Calculated properties

## K2NiSe2 [Immm]
r2SCAN+rVV10 results
volume: 25.0 Å³/atom

## CaIr2Al10 [#63]
r2SCAN meta-GGA results
volume: 16.2 Å³/atom

## FrV(PO4)2 [#12]
r2SCAN+U results
volume: 15.8 Å³/atom

## ZrCrFe [#38]
r2SCAN meta-GGA results
volume: 15.7 Å³/atom

## InPu2F8 [#8]
r2SCAN+U results
volume: 15.8 Å³/atom

## Ca8Mg2Ag [C2/m]
r2SCAN meta-GGA results
volume: 35.5 Å³/atom

## Y2Pt [#62]
r2SCAN meta-GGA results
volume: 25.2 Å³/atom

## Tl3NbF8 [#186]
r2SCAN meta-GGA results
volume: 17.3 Å³/atom

## CsLiCdF4 [P21/m]
r2SCAN meta-GGA results
volume: 16.4 Å³/atom

## Ti3Pd2Cu2As4 [#6]
r2SCAN meta-GGA results
volume: 16.2 Å³/atom

## Tl4BiSc3Te8 [#166]
r2SCAN+rVV10 results
volume: 32.1 Å³/atom

## Ba7Pd4Pt [#8]
r2SCAN meta-GGA results
volume: 36.6 Å³/atom

## Au4ZnIn [#11]
r2SCAN meta-GGA results
volume: 18.0 Å³/atom

## La2Zn4Ga3Sn [#115]
r2SCAN meta-GGA results
volume: 20.4 Å³/atom

## Sc2Ni3Pt3 [#47]
r2SCAN meta-GGA results
volume: 14.2 Å³/atom

## Ca2RhZn [#38]
r2SCAN meta-GGA results
volume: 24.0 Å³/atom

## Tl5PaS6 [#12]
r2SCAN+rVV10 results
volume: 26.6 Å³/atom

## La3NiCu [#12]
r2SCAN meta-GGA results
volume: 27.1 Å³/atom

## KCuCdS2 [#13]
r2SCAN+rVV10 results
volume: 24.1 Å³/atom

## Zr3Cu4Ga2 [#12]
r2SCAN meta-GGA results
volume: 16.2 Å³/atom

## Th3Ni4Si4 [#71]
r2SCAN meta-GGA results
volume: 17.7 Å³/atom

## CsTl2Sb2Cl9 [#164]
r2SCAN+rVV10 results
volume: 30.4 Å³/atom

## Na2RaPb4 [I4/mmm]
r2SCAN meta-GGA results
volume: 33.1 Å³/atom

## Y3Au4Zn2 [#38]
r2SCAN meta-GGA results
volume: 20.8 Å³/atom